1. β-Si3N4 (P63/m), Cr migration by the interstitial mechanism, path: the lowest for long-range travel along one line, charge +1: PBEsol (remark: the supercell may bias an open shell's anisotropy; not checked against measurements) lowest eigenvalue of the saddle-point elastic dipole tensor relative to the orientation-averaged ground state (positive for lattice expansion) -0.8 eV, middle principal value of the elastic dipole difference between the transition state and the orientational average of the ground state, positive for expansion 0.6 eV, largest eigenvalue of ΔP_ij = P_ij(saddle) − ⟨P_ij(ground state)⟩ averaged over orientations (positive for lattice expansion) 0.6 eV
2. substitutional Ir at the Ru site 4.3 Å below the Al-terminated RuAl(100) surface: r2SCAN+rVV10 on rescaled rev-vdW-DF2 geometries (remark: the same calculation in rev-vdW-DF2 missed its lab check on pure metals; run without spin, though it may be magnetic) E_f(Ir_Ru) with respect to solid Ir and Ru -0.98 eV
3. amorphous oxide with a metal composition of In:Ga:Zn = 1:4:1, Ga atom (bonded to 4 O; to 5 O without the defect; 3.57 Å from the defect) at an O vacancy (charge +2; the missing O was bonded to 1 In and 2 Ga; nearest metals Ga at 1.7 Å, Ga at 2.1 Å, In at 2.8 Å, Zn at 3.0 Å and Ga at 3.4 Å): HSE06 on r2SCAN geometries (remark: such values missed their lab check; a learned potential made the glass) ⁷¹Ga quadrupolar coupling constant C_Q 22.1 MHz
4. the gas-phase dissociative electron attachment e⁻ + Ta(O)H2 → TaH2 + O⁻: ωB97M-V//ωB97X-D3(BJ) (remark: not checked against measurements; a ground state's spin is unsure) thermodynamic energy threshold E_thr at 0 K 6.93 eV
5. bare Mo(110) slab, MoOCl4 adsorbed on a full inhibitor layer of 3-hexyne (bound by hexyne → C6H9* + ½ H2; 3.3 per nm²), less one molecule per cell,, 1.54 nm² surface unit cell: rev-vdW-DF2//r2SCAN+rVV10 (remark: not checked against measurements) molecular adsorption energy (negative if bound) -4.27 eV
6. gas-phase reaction Al(CH2CHCH2)(C2H5)2 → AlH(CH2CHCH2)(C2H5) + C2H4: rev-vdW-DF2//PBE0-D3(BJ) (remark: the same calculation in ωB97M-V missed its lab check on main-group barriers; a bond opens before this saddle, over an unknown barrier) ΔH‡ at 298 K for one step 116.5 kJ/mol
7. Si (Fd-3m), (111) cleavage through a layer of interstitial N, Γ_N = 1.95 nm⁻² (1 per 4 primitive 2D cells), cell charge q = 0, cleaved between atomic planes spaced by 2.36 Å: r²SCAN (remark: not checked against measurements) change in unrelaxed cleavage energy per N atom with respect to the pristine crystal -0.19 eV, critical cleavage stress σ_c for rigid separation 24.4 GPa, change in peak cohesive stress (σ_max − σ_max,pure)/σ_max,pure 9.8 %
8. Pd2Si (P-62m), N trapped at a vacancy of Pd, the lowest of the inequivalent Pd sites, N next to 2 Si, including the vacancy's formation, N taken from NH3 with release of H2, removed Pd referred to the pure element: PBEsol on rescaled r2SCAN geometries (remark: not checked against measurements) solution energy without ZPE correction 4.43 eV, dissolution energy with r2SCAN zero-point correction 4.01 eV